We ran HSE06 on substitutional oxygen on the nitrogen site paired with substitutional hafnium on the aluminum site in aluminum nitride (AlN) (charge -1, spin 1/2, about Cs symmetry, nucleus: Al with 4 N at 1.88 to 1.89 Å, 5.32 Å from the atom with the most spin, mean of 2 alike) and found that its quadrupole coupling eQVzz/h of ²⁷Al is 1.70 MHz, its field-gradient asymmetry η is 0.24, its net spin on the atom (in its Voronoi cell) is 0.006 electrons, its net s spin on the atom (in its PAW sphere) is 0.002 electrons and its net p spin on the atom (in its PAW sphere) is 0.003 electrons.
We ran DD-PBE0 on HSE06 geometries on Cl on O's site next to Zr on Al's site in alpha-Al2O3 in R-3c (charge 0, spin 1, about C1 symmetry, nucleus: Al with 6 O at 1.82 to 2.00 Å, 3.72 Å from the atom with the most spin) (remark: the ground state is unsure) and found that its quadrupole coupling eQVzz/h of ²⁷Al is -3.95 MHz and its net spin on the atom (in its Voronoi cell) is 0.004 electrons.